- Li3VSe4 (P-43m): PET-OMat-S (machine-learned potential) volume 30.0 Å³ per atom